DFT results

Calculations on monoclinic CdSiAsP in Cc, monoclinic with r²SCAN+rVV10 yield a shear modulus of 38 GPa and a Young's modulus of 98 GPa.
Calculations on triclinic InSe3 in P1, triclinic with r²SCAN+rVV10 yield a shear modulus of 9 GPa and a Young's modulus of 24 GPa.
Calculations on CuMoO4-III with r²SCAN+U yield a shear modulus of 54 GPa and a Young's modulus of 139 GPa.
With DFT (r2SCAN), we obtain for rhombohedral PbZnIn2O6 in R3, rhombohedral a shear modulus of 58 GPa and a Young's modulus of 155 GPa.
Calculations on rock salt NdSb with r²SCAN+rVV10 yield a shear modulus of 37 GPa and a Young's modulus of 93 GPa.
Calculations on Pr3ScCo8As8 in P4/mmm with DFT (r2SCAN) yield a shear modulus of 59 GPa and a Young's modulus of 150 GPa.
Calculations on monoclinic CuPtS2 in C2/m, monoclinic with DFT (r2SCAN) yield a shear modulus of 27 GPa and a Young's modulus of 71 GPa.
With DFT (r2SCAN), we obtain for trigonal Tm2Pd3In in P-3m1, trigonal a shear modulus of 31 GPa and a Young's modulus of 86 GPa.
With DFT (r2SCAN), we obtain for cubic Cu6TaNbSe8 in F-43m, cubic a shear modulus of 25 GPa and a Young's modulus of 61 GPa.
Calculations on triclinic RuZn16Sn15Sb16As16 in P1, triclinic with r²SCAN+rVV10 yield a shear modulus of 31 GPa and a Young's modulus of 78 GPa.
With DFT (PBEsol), we obtain for orthorhombic Ti4Cr2Ge5 in Ibam, orthorhombic a shear modulus of 107 GPa and a Young's modulus of 263 GPa.
With DFT (r2SCAN), we obtain for rock salt YbO a shear modulus of 96 GPa and a Young's modulus of 231 GPa.
Calculations on tetragonal RuAl2 in I4/mmm, tetragonal with DFT (r2SCAN) yield a shear modulus of 139 GPa and a Young's modulus of 333 GPa.
Calculations on tetragonal Sr10Bi4O3 in I4/mmm, tetragonal with DFT (r2SCAN) yield a shear modulus of 20 GPa and a Young's modulus of 52 GPa.
With DFT (r2SCAN), we obtain for CsCl-type LuAg a shear modulus of 34.4 GPa and a Young's modulus of 90.2 GPa.
With DFT (r2SCAN), we obtain for SrHf3N4 in P63/mmc a shear modulus of 147 GPa and a Young's modulus of 358 GPa.